Calculated properties

α-cristobalite SiO2(101) with 4.9 single silanols per nm², reaction O-SiCl3* + H2O + pyridine → O-SiCl2(OH)* + pyridine·HCl (co-reactant's ligand exchange; following O-H* + SiCl4 → O-SiCl3* + HCl; the grafted Si is bonded to one O of the surface), 1.63 nm² cell by HSE06-D3(BJ)//r2SCAN+rVV10 (remark: not checked against measurements) => co-adsorption energy of both molecules before reaction (negative if bound) -1.76 eV, reaction energy (from the separated reactants to the separated products) -0.67 eV, reaction energy (from the separated reactants to the separated products, at the best site found) -0.90 eV, reaction energy (from the separated reactants to the adsorbed products, before desorption) -2.18 eV, desorption energy of the gaseous product 1.52 eV